{"formula": "Ru₂VZr", "sg": "Fm3̄m", "xc": "optB88-vdW", "heat of formation [eV/atom]": -0.4}
{"formula": "CaGa₂GePd", "sg": "I4mm", "xc": "AM05", "remark": "doubtful: it includes the strain energy of another functional's geometry", "heat of formation [eV/atom]": -0.6}
{"formula": "Cl₂HgO₂SnSr", "sg": "Cm", "xc": "GGA-PBEsol", "heat of formation [eV/atom]": -1.6}
{"formula": "F₄O₂Rb₂Te", "sg": "C2/m", "xc": "LDA", "remark": "doubtful: it includes the strain energy of another functional's geometry", "heat of formation [eV/atom]": -2.3}
{"formula": "BaMg₂O₃", "sg": "Immm", "xc": "LDA", "heat of formation [eV/atom]": -3.0}
{"formula": "SrIr3B2", "sg": "P6/mmm", "xc": "LDA", "heat of formation [eV/atom]": -0.6}
{"formula": "antiperovskite AlCLa₃", "xc": "GGA-PBEsol", "heat of formation [eV/atom]": -0.2}
{"formula": "O₂SrTeZr", "sg": "P4mm", "xc": "GGA-PBEsol", "heat of formation [eV/atom]": -2.6}
{"formula": "CaScCu2Al2", "sg": "P-3m1", "xc": "LDA", "heat of formation [eV/atom]": -0.4}
{"formula": "AuCsF₆", "sg": "R3̄", "xc": "r2SCAN+D3(BJ)-ATM", "heat of formation [eV/atom]": -1.7}
{"formula": "Au₂LiS₄Sb", "sg": "I4̄", "xc": "r²SCAN", "heat of formation [eV/atom]": -0.3}
{"formula": "HgIn₂LaSi", "sg": "I4mm", "xc": "r²SCAN", "heat of formation [eV/atom]": -0.3}